First-principles data

At the r²SCAN+rVV10 level, PbBr2 (100)/BaSnO3 (100) shows a work of separation of 0.891 J/m^2, a shortest interfacial contact distance of 2.46 Å and an interface dipole potential of 1.38 eV. At the r²SCAN+rVV10 level, ZrS (001)/CaSb2O6 (10-12) shows a shortest interfacial contact distance of 1.83 Å and an interface dipole potential of -0.700 eV. At the r²SCAN+rVV10 level, Ni (110)/CaO (100), lattice match 2 shows a shortest interfacial contact distance of 2.06 Å and an interface dipole potential of 2.22 eV. At the r²SCAN+rVV10 level, TiSi (110)/WSe2 (0001) shows a shortest interfacial contact distance of 2.68 Å and an interface dipole potential of -0.0885 eV. According to r²SCAN+rVV10, Ir(111) on LaOBr(001) (matlockite structure) has an interfacial separation of 3.03 Å. According to r²SCAN+rVV10, I41/amd YSi2(101) on Pna21 MgSiN2(100) has a shortest interfacial contact distance of 1.76 Å and an interface dipole potential of 0.977 eV. According to r²SCAN+rVV10 with HSE06 band edges, the Ag3AsS4 (010)/CaZnF4 (112) heterojunction has a valence band offset Ev(Ag3AsS4) − Ev(CaZnF4) of 3.95 eV and a conduction band offset Ec(Ag3AsS4) − Ec(CaZnF4) of -2.28 eV. According to r²SCAN+rVV10 with HSE06 band edges, monolayer phosphorene on Ir(100) (remark: the sheet didn't stay whole; this method failed a lab check: a barrier's change between two contacts, against spectra) has an Ec − EF at the interface of 0.0377 eV and an EF − Ev at the interface of 1.48 eV. According to r²SCAN+rVV10, IrSi (101)/ScPtSb (110) has a shortest interfacial contact distance of 2.40 Å and an interface dipole potential of 1.09 eV. According to HSE06 with r²SCAN's spin-orbit shift, a GaGeTe/MgAl2Se4 heterobilayer has a computed bandgap of MgAl2Se4 of 2.10 eV and a computed bandgap of GaGeTe of 1.58 eV. According to r²SCAN+rVV10 with HSE06 band edges, the Ba2NF (10-14)/BaS (100) heterojunction has a valence band offset Ev(Ba2NF) − Ev(BaS) of 1.47 eV and a conduction band offset Ec(Ba2NF) − Ec(BaS) of 0.243 eV. At the r2SCAN level, a (111) slab of cubic Sc3YO6 (space group Ia-3, no. 206) shows an E_surf of 1.07 J/m^2. According to r²SCAN+rVV10 with HSE06 band edges, the Cu2CdGeTe4 (001)/BP (100) heterojunction has a valence band offset Ev(Cu2CdGeTe4) − Ev(BP) of 0.525 eV and a conduction band offset Ec(Cu2CdGeTe4) − Ec(BP) of -0.900 eV. At the r²SCAN+rVV10 level, La2O (space group P4/mmm) shows a r2SCAN+rVV10 work of adhesion Wad with Ni(111) of 3.65 J/m^2 and an adhesion-to-cohesion ratio for contact with nickel (111) at the r²SCAN-rVV10 level of 0.74. At the r²SCAN+rVV10 level, LaSeF (0001)/Sb2TeSe2 (0001) shows a work of separation of 0.223 J/m^2 and a shortest interfacial contact distance of 3.23 Å. According to r²SCAN+rVV10, Ba2ZnN2 (001)/MgO (100) has a work of separation of 0.618 J/m^2, a shortest interfacial contact distance of 2.36 Å and an interface dipole potential of -2.01 eV. According to r²SCAN+rVV10 with HSE06 band edges, the NaCl (100)/WS2 (0001) heterojunction has a valence band offset Ev(NaCl) − Ev(WS2) of -2.19 eV and a conduction band offset Ec(NaCl) − Ec(WS2) of 2.99 eV. At the r²SCAN+rVV10 with HSE06 band edges level, the RbNdO2 (0001)/ZnO (0001)B heterojunction, lattice match 3 (remark: 4f levels left out) shows a valence band offset Ev(RbNdO2) − Ev(ZnO) of -0.618 eV and a conduction band offset Ec(RbNdO2) − Ec(ZnO) of 1.65 eV. At the r²SCAN+rVV10 level, bcc W (100)/HfS2 (0001), lattice match 2 (remark: this method failed a lab check: work of separation) shows a work of separation of 2.30 J/m^2. At the r²SCAN+rVV10 level, YNiSb (110)/Li2S (110) shows a work of separation of 0.796 J/m^2, a shortest interfacial contact distance of 2.41 Å and an interface dipole potential of 0.722 eV. At the r²SCAN+rVV10, without spin-orbit coupling, at 300 K level, tetragonal Cd2TeSe (space group P-4m2, no. 115) shows a DOS effective mass of electrons mde of 0.09 m₀ and a hole density-of-states effective mass of 1.35 m₀. According to r²SCAN+rVV10 with HSE06 band edges, monolayer arsenene on Hf(0001) (remark: the sheet didn't stay whole; this method failed a lab check: a barrier's change between two contacts, against spectra) has an Ec − EF at the interface of 1.18 eV and an EF − Ev at the interface of 0.924 eV. At the HSE06 + SOC level, an InxGa1−xSb (x = 0.5)/AlxGa1−xSb (x = 0.625) heterostructure, coherently strained to (001)-oriented In0.25Al0.75Sb shows a conduction band offset Ec(Al0.625Ga0.375Sb) − Ec(In0.5Ga0.5Sb) of 0.610 eV, a valence band offset Ev(In0.5Ga0.5Sb) − Ev(Al0.625Ga0.375Sb) of 0.268 eV, a computed bandgap of In0.5Ga0.5Sb of 0.271 eV and a computed bandgap of Al0.625Ga0.375Sb of 1.15 eV. At the r²SCAN+rVV10 level, Ag (111)/BiAlO3 (11-20) shows a shortest interfacial contact distance of 2.18 Å.